At the r²SCAN level, ThIn (space group Pnma) shows a mass density of 9.48 g/cm³ and a cohesion energy of 4.56 eV per atom.

According to r²SCAN, UIr2Si2 (space group P4/nmm) has a mass density of 13.45 g/cm³, a decomposition energy ΔEd (compound minus competing phases) of 16 meV atom⁻¹, a cohesion energy of 6.77 eV per atom and an electronic DOS g(EF) of 0.63 per eV per atom.

According to r2SCAN+U, SrNiO3 (space group C2/m) has a mass density of 5.40 g/cm³ and a decomposition energy ΔEd (compound minus competing phases) of -37 meV atom⁻¹.

At the r2SCAN+rVV10 level, NaSrSb (space group Pnma) shows a mass density of 4.08 g/cm³, a decomposition energy ΔEd (compound minus competing phases) of 7 meV atom⁻¹ and a cohesion energy of 2.98 eV per atom.

At the r2SCAN+U level, CoAsO4 (space group Imma) (spin polarization neglected) shows a mass density of 5.50 g/cm³.

According to r2SCAN+U, Li3Fe2PdF12 (space group Cmm2) has a mass density of 3.88 g/cm³ and a decomposition energy ΔEd (compound minus competing phases) of 16 meV atom⁻¹.

At the r2SCAN+U level, manganese cobaltite (space group Fd-3m) shows a mass density of 5.73 g/cm³ and a decomposition energy ΔEd (compound minus competing phases) of 71 meV atom⁻¹.

According to r2SCAN+rVV10, Ba2MnO3(OH) (space group P2_1) has a mass density of 5.87 g/cm³, a cohesion energy of 5.17 eV per atom and an electronic DOS g(EF) of 0.13 per eV per atom.

At the r2SCAN+rVV10 level, CsPaCl6 (space group P-31c) shows a mass density of 3.48 g/cm³, a decomposition energy ΔEd (compound minus competing phases) of 41 meV atom⁻¹ and a cohesion energy of 4.22 eV per atom.

At the PBE level, VReF6 (space group R-3) shows a mass density of 4.83 g/cm³, a decomposition energy ΔEd (compound minus competing phases) of 153 meV atom⁻¹ and a cohesion energy of 4.77 eV per atom.

According to PBE, Ti2OsPd (space group Fm-3m) has a mass density of 10.62 g/cm³, a decomposition energy ΔEd (compound minus competing phases) of 70 meV atom⁻¹, a cohesion energy of 6.23 eV per atom and an electronic DOS g(EF) of 1.08 per eV per atom.

At the r2SCAN+rVV10 level, K2Be2GeSe (space group Imm2) shows a mass density of 2.97 g/cm³, a decomposition energy ΔEd (compound minus competing phases) of 261 meV atom⁻¹ and a cohesion energy of 3.12 eV per atom.

According to r²SCAN, Cu2ThO4 (space group I4_1/a) has a mass density of 8.44 g/cm³, a decomposition energy ΔEd (compound minus competing phases) of 75 meV atom⁻¹ and a cohesion energy of 5.74 eV per atom.

According to r²SCAN, iron diantimonide (space group Pnnm) has a mass density of 7.84 g/cm³. Experiment gives it a density of 8.16 g/cm³ (loellingite, 298 K).

At the PBE level, Cr2MnC2 (space group Pnma) shows a mass density of 7.08 g/cm³, a decomposition energy ΔEd (compound minus competing phases) of -7 meV atom⁻¹, a cohesion energy of 5.68 eV per atom and an electronic DOS g(EF) of 0.64 per eV per atom.

At the PBE level, B33 ZrNi (space group Cmcm) shows a mass density of 7.41 g/cm³, a decomposition energy ΔEd (compound minus competing phases) of -53 meV atom⁻¹, a cohesion energy of 5.95 eV per atom and an electronic DOS g(EF) of 0.63 per eV per atom. Experiment gives it a cohesive energy of 5.88 eV per atom (B33 (CrB type)).